Simulation summary

Au2CoGeS4 (Pmn21)
functional: DFT (PBEsol)
remark: not the ground state
enthalpy of formation: -0.1 eV atom⁻¹